{"compound": "potassium nickel trichloride", "space_group": "Imma", "method": "r²SCANh", "formation energy [eV per atom]": -1.6}